First-principles data

| crystal | space group | system | functional | remark | result |
|---|---|---|---|---|---|
| W2N | I4_1/amd | migration of the W vacancy, self-diffusion | RPBE on r2SCAN geometries | not checked against measurements; may be off by 1 eV or more, as the host rearranges round the W vacancy; the host's order may not be its lowest; two searches gave different forms of the vacancy; activation energies built on it missed their lab check | migration barrier (in all three dimensions) 5.56 eV |
| tetragonal GeO2 | - | interstitial H atom paired with Ge-site As (H_{i}–As_{Ge}), charge 0, atom: O with 2 Ge at 1.82 to 1.84 Å and 1 As at 2.10 Å, 2.1 Å from the defect | PBEsol ΔSCF on r2SCAN geometries | such values missed their lab check | core-level O 1s binding-energy shift (relative to the perfect crystal) -0.71 eV |
| β-Si3N4 (0001) surface without adsorbates | - | C atom (bonded to H and 2 C, and to Si of the surface; C-C 1.55 to 1.57 Å, C-surface Si 1.84 Å) of intact adsorbed aniline, coverage 0.67 per nm² | HSE06 ΔSCF on r2SCAN+rVV10 geometries | its lab check passed, but had no case like this; the surface is metastable, as it has a lower form | core-level C 1s binding energy (from the vacuum level of the adsorbate-free surface, calibrated to one measured line) 290.08 eV |
| a-HfO2 with a surface OH coverage of 6.7 per nm² | - | reaction O-H* + HfCp(NMe2)3 → O-Hf(C5H5)(NMe2)2* + HNMe2 (HfCp(NMe2)3 = (cyclopentadienyl)tris(dimethylamido)hafnium) at a full inhibitor layer of ethanol (bound by EtOH + OH* → C2H5O* + H2O; 5.9 per nm²), less one molecule per cell,, 1.19 nm² cell | r2SCAN+rVV10 | one patch of a glass that a learned potential made | reacting H-N distance at the transition state 1.06 Å; reacting Hf-O distance at the transition state 2.70 Å; reacting O-H distance at the transition state 1.63 Å; reacting Hf-N distance at the transition state 2.27 Å |